CoFe [Cmmm, #65], uniaxial strain ε = -1% along [001] / GGA-PBEsol / lowest optical phonon at the zone centre (negative if imaginary) 161.3 cm⁻¹